Simulation summary

When a (110) slab of tetragonal Mo3W2 [I4/mmm, No. 139] (slab thickness = 6.7 Å) is calculated with r2SCAN+SOC, the work function Φ is 4.8 eV.

We ran MACE-MPA-0 (machine-learned potential) on Ta2Ni3Al [P63/mmc] and found that its G_VRH is 91.00 GPa, its VRH-averaged elastic modulus E is 234.9 GPa, its second-order elastic constant C11 is 338.5 GPa, its second-order elastic constant C12 is 111.9 GPa, its second-order elastic constant C13 is 121.3 GPa and its second-order elastic constant C33 is 296.9 GPa.

When a Cr-for-Nb substitution in cubic Al2Nb3C [P4_132, No. 213] (1/24 substitution) is calculated with r²SCAN (remark: doubtful: the moment doesn't fit the electron count, so bands are partly filled on this k-mesh), the cell spin magnetic moment is 2.399 μB and the highest spin moment of any atom is 2.336 μB.

We ran r2SCAN+D3(BJ)-ATM on a (001) slab of monoclinic Ga4Ca3Si2 [C2/m, No. 12] (slab thickness = 16.5 Å) and found that its specific surface energy is 0.9 J m⁻².

When the neutral Hf vacancy in hexagonal AlAuHf [P-6m2, No. 187] (pure-element reservoirs, 36-atom supercell) is calculated with TM (remark: doubtful: it includes the strain energy of another functional's geometry), the E_f is 3.1 eV.

When a neutral P-on-Sn antisite in tetragonal SnPd4BaP2 [P4/mmm, No. 123] (pure-element reservoirs, 32-atom supercell) is calculated with vdW-DF-C09 (remark: doubtful: it includes the strain energy of another functional's geometry), the E_f is 0.5 eV.

When EuCo2Si2 [I4/mmm] is calculated with PBEsol, the electronic density of states near the Fermi level (within about 0.4 eV) is 1.597 states/eV per atom, the spin polarization P close to the Fermi level is 65.87 %, the G_VRH is 89.46 GPa, the VRH-averaged elastic modulus E is 217.7 GPa, the second-order elastic constant C11 is 240.7 GPa and the second-order elastic constant C12 is 87.85 GPa.

When a S-for-Cl substitution (site 3 of 3) in a sheet of VNICl3 (5.56% S doping) is calculated with r²SCAN (remark: doubtful), the ionization energy is 6.8 eV.

When a neutral O interstitial in Pt7Ni [Fm-3m] (32-atom cell) is calculated with PBEsol, the largest host-atom relaxation distance is 0.260 Å.

We ran SOGGA on neutral interstitial As in tetragonal CuIr4La2As3 [P-4m2, No. 115] (cell size N_atoms = 30) and found that its electronic density of states near the Fermi level (within about 0.4 eV) is 0.546 states/eV per atom.

We ran r2SCAN+rVV10 on a Pb-for-Al substitution in tetragonal AlInHf6 [P4/mmm, No. 123] (1/4 substitution) and found that its electronic density of states near the Fermi level (within about 0.4 eV) is 0.804 states/eV per atom.

We ran HSE06 on orthorhombic ZnNiSrGe2 [F222, No. 22] and found that its V/N is 19 Å³ per atom.

We ran MS-PBEl on a Cd-for-Ag substitution in monoclinic ZnAg2Ca3 [C2/m, No. 12] (1/8 substitution) and found that its electronic density of states near the Fermi level (within about 0.4 eV) is 0.678 states/eV per atom.

We ran r2SCAN+D3(BJ) on a Ce-for-Hf substitution in monoclinic HfS3 [P2_1/m, No. 11] (1/12 substitution) and found that its cell parameter a is 5.130 Å, its unit-cell parameter b is 3.631 Å, its unit cell dimension c is 8.984 Å, its mean dopant–neighbour distance over the 8 closest atoms is 2.763 Å and its lattice volume change on a per-atom basis is 1.688 %.

We ran LDA on a (111) slab of cubic Mg2C [Fm-3m, No. 225] (slab thickness = 12.5 Å) and found that its electron affinity χ is 1.8 eV.

We ran r²SCAN on a (100) slab of tetragonal PtIrLaSi2 [P4/nmm, No. 129] (slab thickness = 4.2 Å) and found that its specific surface energy is 1.6 J m⁻².